Simulation summary

compound	case	method	remark	base-10 logarithm of the per-site net rate in s⁻¹ at 150 °C, assuming no competing reactions	base-10 logarithm of the per-site net rate in s⁻¹ at 250 °C, assuming no competing reactions	base-10 logarithm of the per-site net rate in s⁻¹ at 350 °C, assuming no competing reactions
amorphous HfO2 with 6.7 OH/nm²	reaction Hf(NMe2)4 → HfC8H24N4(H)* (in which the surface's O-H bond parts, with what it took from the surface in brackets; Hf(NMe2)4 = tetrakis(dimethylamido)hafnium) at a full inhibitor layer of imidazole (bound by imidazole + OH* → C3H3N2* + H2O; 3.3 per nm²), less one molecule per cell,, supercell area 1.19 nm², p_gas = 10 Pa	transition-state theory on ωB97M-V//r²SCAN+rVV10	not checked against measurements; from a constrained structure, not a true saddle; one patch of a glass that a learned potential made; the product can fall back, so it assumes a further step that takes 1 s; with estimated vibrations	3.0	-1.0	-4.1